Computed values

formula  symmetry  case  functional  calculated E_gap [eV]  expt.
HgPb2Cl4  C2/m, No. 12  -  vdW-DF2  1.84  -
ordered Hg0.75Zn0.25Te  Amm2, No. 38  pressurized to 4 GPa  DFT-LDA  0.00  -
Cr3Ga  Fm-3m, No. 225  -  HSE12  0.00  -
GaTe  R-3m  -1.5% uniaxial strain along [11-20]  TM  0.30  unstrained GaTe (monoclinic, C2/m): band gap = 1.7 eV
TaW4Mo  P-3m1, No. 164  -  BLYP  0.00  -
TaO  P4/nmm, No. 129  -  rSCAN  0.00  -
SnPt2Se6  P-3m1, No. 164  biaxially strained by +0.5% in the (0001) plane  r²SCAN+D3(BJ)+SOC  0.00  -
MgS  P4_2/mnm, No. 136  biaxially strained by -1% in the (110) plane  DSH  5.54  -
Zr3InC  Pm-3m  -  HSE03  0.00  -
Sc2S3  P2_1/m, No. 11  -  r2SCAN meta-GGA  1.76  Sc2S3 (Fddd): band gap = 2.8 eV
NbAgCu4  F-43m  -  HSE06 hybrid DFT  0.00  -
ZrPtSn  F-43m  +1.5% uniaxial strain along [001]  DFT (PBEsol)  0.96  -
Zr2Al  Amm2, No. 38  -  AM05  0.00  Zr2Al (phase not stated): band gap = 0 eV (metallic, no gap)
MoPd3  I4/mmm  -  HSE06 hybrid DFT  0.00  -
Hf3Sn  Pm-3m, No. 221  -  HSE06 hybrid DFT  0.00  -
Ti2Zn2InGa  P-6m2, No. 187  -  rVV10  0.00  -
NiAs-type NbS  P63/mmc  +1.5% biaxial strain in the (10-10) plane  HISS  0.00  -
Ca2ScC3  Immm  on the lattice of Ca2ScO3  HSE12  0.00  -
SO3  P2_1/c, No. 14  biaxially strained by +0.75% in the (001) plane  r²SCAN+rVV10  6.10  -
Mg5S3SeTe  Imm2, No. 44  -  HSE06 hybrid DFT  2.54  -
Ba3O2Se  P-3m1, No. 164  -  DFT-LDA  1.29  -
Pb4Cd2Se5Te  P-3m1, No. 164  -  HSE12  0.95  -
Na2O  P4_2/mnm, No. 136  -  HSE06 hybrid DFT  2.33  -
AuCuIn4  P4/mmm  +1% biaxial strain in the (110) plane  r2SCAN meta-GGA  0.00  -
CaSnAs2O8  C2/m  -  DFT (PBEsol)  2.39  -
Hg2SSe  R3m  -  r2SCAN meta-GGA  0.00  -
Al3P2As  P-4m2  -  HSE06 hybrid DFT  2.13  -
VRuSi  I4mm  -  TM  0.00  -
FeIn  Pm-3m  -  PBEsol+DMFT  0.00  -
Zn4Bi2IBr  I-4, No. 82  -  M06-SX  0.86  -
CuTlSSe  I2_12_12_1, No. 24  -  HSE06 hybrid DFT  0.00  -
Rb2LiAgThO4  Cm  -  DFT (PBEsol)  2.48  -